Relaxed structures from a DFT study of BeSe (F-43m); in shear on (111) along [11-2]

They can include metastable forms, forms that only their symmetry keeps from distorting, and reference structures, such as a clean host or a free molecule. Many lattices were held, and may come from another functional.

The crystal (BeSe), relaxed in r2SCAN with its shear strain held at 1.4% and its other strains free:
{"group": "Cm", "cell": {"a": 6.301, "b": 3.659, "c": 3.676, "beta": 125.53}, "sites": [["Be", "2a", 0.4998, 0.5, 0.9996], ["Se", "2a", 0.2502, 0.5, 0.2504]]}

The crystal (BeSe), relaxed in r2SCAN with its shear strain held at 3.5% and its other strains free:
{"group": "Cm", "cell": {"a": 6.261, "b": 3.669, "c": 3.71, "beta": 125.97}, "sites": [["Be", "2a", 0.4994, 0.5, 0.999], ["Se", "2a", 0.2506, 0.5, 0.251]]}

The crystal (BeSe), relaxed in r2SCAN with its shear strain held at 7% and its other strains free:
{"group": "Cm", "cell": {"a": 6.203, "b": 3.685, "c": 3.768, "beta": 126.8}, "sites": [["Be", "2a", 0.4988, 0.5, 0.9982], ["Se", "2a", 0.2512, 0.5, 0.2518]]}

The crystal (BeSe), relaxed in r2SCAN with its shear strain held at 10.5% and its other strains free:
{"group": "Cm", "cell": {"a": 6.151, "b": 3.703, "c": 3.827, "beta": 127.72}, "sites": [["Be", "2a", 0.4982, 0.5, 0.9975], ["Se", "2a", 0.2518, 0.5, 0.2525]]}

The crystal (BeSe), relaxed in r2SCAN with its shear strain held at 14% and its other strains free:
{"group": "Cm", "cell": {"a": 6.109, "b": 3.719, "c": 3.887, "beta": 128.74}, "sites": [["Be", "2a", 0.4974, 0.5, 0.9968], ["Se", "2a", 0.2526, 0.5, 0.2532]]}

The crystal (BeSe), relaxed in r2SCAN with its shear strain held at 17.5% and its other strains free:
{"group": "Cm", "cell": {"a": 6.073, "b": 3.736, "c": 3.948, "beta": 129.81}, "sites": [["Be", "2a", 0.4966, 0.5, 0.9961], ["Se", "2a", 0.2534, 0.5, 0.2539]]}

The crystal (BeSe), relaxed in r2SCAN with its shear strain held at 21% and its other strains free:
{"group": "Cm", "cell": {"a": 6.042, "b": 3.753, "c": 4.008, "beta": 130.92}, "sites": [["Be", "2a", 0.4958, 0.5, 0.9954], ["Se", "2a", 0.2542, 0.5, 0.2546]]}

The crystal (BeSe), relaxed in r2SCAN with its shear strain held at 24.5% and its other strains free:
{"group": "Cm", "cell": {"a": 6.017, "b": 3.769, "c": 4.069, "beta": 132.05}, "sites": [["Be", "2a", 0.4949, 0.5, 0.9947], ["Se", "2a", 0.2551, 0.5, 0.2553]]}

The crystal (BeSe), relaxed in r2SCAN with its shear strain held at 28% and its other strains free:
{"group": "Cm", "cell": {"a": 5.998, "b": 3.784, "c": 4.131, "beta": 133.2}, "sites": [["Be", "2a", 0.4938, 0.5, 0.9938], ["Se", "2a", 0.2562, 0.5, 0.2562]]}

The crystal (BeSe), relaxed in r2SCAN with its shear strain held at 31.5% and its other strains free:
{"group": "Cm", "cell": {"a": 5.986, "b": 3.795, "c": 4.195, "beta": 134.36}, "sites": [["Be", "2a", 0.4926, 0.5, 0.9926], ["Se", "2a", 0.2574, 0.5, 0.2574]]}

The crystal (BeSe), relaxed in r2SCAN with its shear strain held at 35% and its other strains free:
{"group": "Cm", "cell": {"a": 5.971, "b": 3.803, "c": 4.191, "beta": 134.48}, "sites": [["Be", "2a", 0.0001, 0, 0.0089], ["Se", "2a", 0.4999, 0, 0.7411]]}

The crystal (BeSe), relaxed in r2SCAN with its shear strain held at 38.5% and its other strains free:
{"group": "Cm", "cell": {"a": 5.948, "b": 3.807, "c": 4.107, "beta": 133.3}, "sites": [["Be", "2a", 0.4999, 0.5, 0.0103], ["Se", "2a", 0.0001, 0.5, 0.7397]]}

The crystal (BeSe), relaxed in r2SCAN with its shear strain held at 42% and its other strains free:
{"group": "Cm", "cell": {"a": 5.933, "b": 3.805, "c": 4.03, "beta": 132.1}, "sites": [["Be", "2a", 0.4993, 0.5, 0.0116], ["Se", "2a", 0.0007, 0.5, 0.7384]]}

The crystal (BeSe), relaxed in r2SCAN with its shear strain held at 44.63% and its other strains free:
{"group": "Cm", "cell": {"a": 5.921, "b": 3.796, "c": 3.985, "beta": 131.02}, "sites": [["Be", "2a", 0.4948, 0.5, 0.0085], ["Se", "2a", 0.0052, 0.5, 0.7415]]}

The crystal (BeSe), relaxed in r2SCAN with its shear strain held at 43.75% and its other strains free:
{"group": "Cm", "cell": {"a": 5.924, "b": 3.8, "c": 3.997, "beta": 131.41}, "sites": [["Be", "2a", 0.4971, 0.5, 0.0104], ["Se", "2a", 0.0029, 0.5, 0.7396]]}

The crystal (BeSe), relaxed in PBEsol with its shear strain held at 1.4% and its other strains free:
{"group": "Cm", "cell": {"a": 6.261, "b": 3.637, "c": 3.653, "beta": 125.53}, "sites": [["Be", "2a", 0.4997, 0.5, 0.9995], ["Se", "2a", 0.2503, 0.5, 0.2505]]}

The crystal (BeSe), relaxed in PBEsol with its shear strain held at 3.5% and its other strains free:
{"group": "Cm", "cell": {"a": 6.222, "b": 3.646, "c": 3.687, "beta": 125.97}, "sites": [["Be", "2a", 0.4993, 0.5, 0.9988], ["Se", "2a", 0.2507, 0.5, 0.2512]]}

The crystal (BeSe), relaxed in PBEsol with its shear strain held at 7% and its other strains free:
{"group": "Cm", "cell": {"a": 6.163, "b": 3.662, "c": 3.744, "beta": 126.8}, "sites": [["Be", "2a", 0.4986, 0.5, 0.9978], ["Se", "2a", 0.2514, 0.5, 0.2522]]}

The crystal (BeSe), relaxed in PBEsol with its shear strain held at 10.5% and its other strains free:
{"group": "Cm", "cell": {"a": 6.112, "b": 3.68, "c": 3.802, "beta": 127.74}, "sites": [["Be", "2a", 0.4978, 0.5, 0.997], ["Se", "2a", 0.2522, 0.5, 0.253]]}

The crystal (BeSe), relaxed in PBEsol with its shear strain held at 14% and its other strains free:
{"group": "Cm", "cell": {"a": 6.068, "b": 3.697, "c": 3.861, "beta": 128.75}, "sites": [["Be", "2a", 0.4969, 0.5, 0.9961], ["Se", "2a", 0.2531, 0.5, 0.2539]]}

The crystal (BeSe), relaxed in PBEsol with its shear strain held at 17.5% and its other strains free:
{"group": "Cm", "cell": {"a": 6.031, "b": 3.715, "c": 3.92, "beta": 129.83}, "sites": [["Be", "2a", 0.496, 0.5, 0.9953], ["Se", "2a", 0.254, 0.5, 0.2547]]}

The crystal (BeSe), relaxed in PBEsol with its shear strain held at 21% and its other strains free:
{"group": "Cm", "cell": {"a": 5.999, "b": 3.732, "c": 3.979, "beta": 130.94}, "sites": [["Be", "2a", 0.4949, 0.5, 0.9944], ["Se", "2a", 0.2551, 0.5, 0.2556]]}

The crystal (BeSe), relaxed in PBEsol with its shear strain held at 24.5% and its other strains free:
{"group": "Cm", "cell": {"a": 5.972, "b": 3.748, "c": 4.039, "beta": 132.08}, "sites": [["Be", "2a", 0.4938, 0.5, 0.9935], ["Se", "2a", 0.2562, 0.5, 0.2565]]}

The crystal (BeSe), relaxed in PBEsol with its shear strain held at 28% and its other strains free:
{"group": "Cm", "cell": {"a": 5.95, "b": 3.763, "c": 4.099, "beta": 133.23}, "sites": [["Be", "2a", 0.4925, 0.5, 0.9923], ["Se", "2a", 0.2575, 0.5, 0.2577]]}

The crystal (BeSe), relaxed in PBEsol with its shear strain held at 31.5% and its other strains free:
{"group": "Cm", "cell": {"a": 5.935, "b": 3.775, "c": 4.16, "beta": 134.39}, "sites": [["Be", "2a", 0.4909, 0.5, 0.9909], ["Se", "2a", 0.2591, 0.5, 0.2591]]}

The crystal (BeSe), relaxed in PBEsol with its shear strain held at 35% and its other strains free:
{"group": "Cm", "cell": {"a": 5.915, "b": 3.783, "c": 4.15, "beta": 134.44}, "sites": [["Be", "2a", 0.0001, 0, 0.011], ["Se", "2a", 0.4999, 0, 0.739]]}

The crystal (BeSe), relaxed in PBEsol with its shear strain held at 38.5% and its other strains free:
{"group": "Cm", "cell": {"a": 5.89, "b": 3.786, "c": 4.063, "beta": 133.27}, "sites": [["Be", "2a", 0.0001, 0, 0.0132], ["Se", "2a", 0.4999, 0, 0.7368]]}

The crystal (BeSe), relaxed in PBEsol with its shear strain held at 42% and its other strains free:
{"group": "Cm", "cell": {"a": 5.871, "b": 3.784, "c": 3.982, "beta": 132.09}, "sites": [["Be", "2a", 0.5, 0.5, 0.0158], ["Se", "2a", 0, 0.5, 0.7342]]}

The crystal (BeSe), relaxed in PBEsol with its shear strain held at 45.5% and its other strains free:
{"group": "Cm", "cell": {"a": 5.859, "b": 3.775, "c": 3.906, "beta": 130.9}, "sites": [["Be", "2a", 0.4996, 0.5, 0.0187], ["Se", "2a", 0.0004, 0.5, 0.7313]]}

The crystal (BeSe), relaxed in PBEsol with its shear strain held at 50.75% and its other strains free:
{"group": "Cm", "cell": {"a": 5.853, "b": 3.745, "c": 3.804, "beta": 129.07}, "sites": [["Be", "2a", 0.4969, 0.5, 0.0224], ["Se", "2a", 0.0031, 0.5, 0.7276]]}

The crystal (BeSe), relaxed in PBEsol with its shear strain held at 49% and its other strains free:
{"group": "Cm", "cell": {"a": 5.853, "b": 3.757, "c": 3.837, "beta": 129.67}, "sites": [["Be", "2a", 0.498, 0.5, 0.0211], ["Se", "2a", 0.002, 0.5, 0.7289]]}

The crystal (BeSe), relaxed in RPBE with the lattice free:
{"group": "F-43m", "cell": {"a": 5.227}, "sites": [["Be", "4a", 0, 0, 0], ["Se", "4d", 0.25, 0.25, 0.75]]}

The crystal (BeSe), relaxed in RPBE with its shear strain held at 1.4% and its other strains free:
{"group": "Cm", "cell": {"a": 6.374, "b": 3.701, "c": 3.719, "beta": 125.53}, "sites": [["Be", "2a", 0.4998, 0.5, 0.9996], ["Se", "2a", 0.2502, 0.5, 0.2504]]}

The crystal (BeSe), relaxed in RPBE with its shear strain held at 3.5% and its other strains free:
{"group": "Cm", "cell": {"a": 6.333, "b": 3.71, "c": 3.753, "beta": 125.95}, "sites": [["Be", "2a", 0.4994, 0.5, 0.999], ["Se", "2a", 0.2506, 0.5, 0.251]]}

The crystal (BeSe), relaxed in RPBE with its shear strain held at 7% and its other strains free:
{"group": "Cm", "cell": {"a": 6.275, "b": 3.725, "c": 3.812, "beta": 126.77}, "sites": [["Be", "2a", 0.4988, 0.5, 0.9982], ["Se", "2a", 0.2512, 0.5, 0.2518]]}

The crystal (BeSe), relaxed in RPBE with its shear strain held at 10.5% and its other strains free:
{"group": "Cm", "cell": {"a": 6.223, "b": 3.742, "c": 3.872, "beta": 127.69}, "sites": [["Be", "2a", 0.4982, 0.5, 0.9975], ["Se", "2a", 0.2518, 0.5, 0.2525]]}

The crystal (BeSe), relaxed in RPBE with its shear strain held at 14% and its other strains free:
{"group": "Cm", "cell": {"a": 6.181, "b": 3.757, "c": 3.934, "beta": 128.7}, "sites": [["Be", "2a", 0.4974, 0.5, 0.9968], ["Se", "2a", 0.2526, 0.5, 0.2532]]}

The crystal (BeSe), relaxed in RPBE with its shear strain held at 17.5% and its other strains free:
{"group": "Cm", "cell": {"a": 6.145, "b": 3.773, "c": 3.995, "beta": 129.77}, "sites": [["Be", "2a", 0.4967, 0.5, 0.9962], ["Se", "2a", 0.2533, 0.5, 0.2538]]}

The crystal (BeSe), relaxed in RPBE with its shear strain held at 21% and its other strains free:
{"group": "Cm", "cell": {"a": 6.115, "b": 3.789, "c": 4.057, "beta": 130.88}, "sites": [["Be", "2a", 0.4958, 0.5, 0.9955], ["Se", "2a", 0.2542, 0.5, 0.2545]]}

The crystal (BeSe), relaxed in RPBE with its shear strain held at 24.5% and its other strains free:
{"group": "Cm", "cell": {"a": 6.091, "b": 3.803, "c": 4.12, "beta": 132.01}, "sites": [["Be", "2a", 0.4948, 0.5, 0.9947], ["Se", "2a", 0.2552, 0.5, 0.2553]]}

The crystal (BeSe), relaxed in RPBE with its shear strain held at 28% and its other strains free:
{"group": "Cm", "cell": {"a": 6.073, "b": 3.816, "c": 4.183, "beta": 133.17}, "sites": [["Be", "2a", 0.4937, 0.5, 0.9938], ["Se", "2a", 0.2563, 0.5, 0.2562]]}

The crystal (BeSe), relaxed in RPBE with its shear strain held at 31.5% and its other strains free:
{"group": "Cm", "cell": {"a": 6.062, "b": 3.826, "c": 4.248, "beta": 134.34}, "sites": [["Be", "2a", 0.4925, 0.5, 0.9925], ["Se", "2a", 0.2575, 0.5, 0.2575]]}

The crystal (BeSe), relaxed in RPBE with its shear strain held at 35% and its other strains free:
{"group": "Cm", "cell": {"a": 6.047, "b": 3.833, "c": 4.246, "beta": 134.48}, "sites": [["Be", "2a", 0, 0, 0.0091], ["Se", "2a", 0.5, 0, 0.7409]]}

The crystal (BeSe), relaxed in RPBE with its shear strain held at 38.5% and its other strains free:
{"group": "Cm", "cell": {"a": 6.022, "b": 3.836, "c": 4.16, "beta": 133.3}, "sites": [["Be", "2a", 0.4998, 0.5, 0.0106], ["Se", "2a", 0.0002, 0.5, 0.7394]]}

The crystal (BeSe), relaxed in RPBE with its shear strain held at 42% and its other strains free:
{"group": "Cm", "cell": {"a": 6.003, "b": 3.832, "c": 4.083, "beta": 132.05}, "sites": [["Be", "2a", 0.4986, 0.5, 0.0116], ["Se", "2a", 0.0014, 0.5, 0.7384]]}

The crystal (BeSe), relaxed in RPBE with its shear strain held at 44.63% and its other strains free:
{"group": "Cm", "cell": {"a": 5.989, "b": 3.821, "c": 4.04, "beta": 130.92}, "sites": [["Be", "2a", 0.4931, 0.5, 0.0073], ["Se", "2a", 0.0069, 0.5, 0.7427]]}

The crystal (BeSe), relaxed in RPBE with its shear strain held at 43% and its other strains free:
{"group": "Cm", "cell": {"a": 5.997, "b": 3.829, "c": 4.063, "beta": 131.65}, "sites": [["Be", "2a", 0.4971, 0.5, 0.0107], ["Se", "2a", 0.0029, 0.5, 0.7393]]}

The crystal (BeSe), relaxed in RPBE with its shear strain held at 43.75% and its other strains free:
{"group": "Cm", "cell": {"a": 5.992, "b": 3.828, "c": 4.049, "beta": 131.34}, "sites": [["Be", "2a", 0.4961, 0.5, 0.0099], ["Se", "2a", 0.0039, 0.5, 0.7401]]}
